First-principles data

1. clean Ge(001)-2×1, reaction PH3(g) → PH2* + H* (dissociative adsorption) at neighbouring atoms of two dimers in one row (bare Ge and bare Ge), 2.56 nm² cell: r2SCAN+rVV10 R(P-Ge) in the transition-state geometry, new bond 2.35 Å, R(H-Ge) in the transition-state geometry, new bond 1.80 Å, transition-state interatomic distance of the P–H bond broken in the reaction 1.81 Å, lower-bound estimate of the transition structure's imaginary frequency 880 1/cm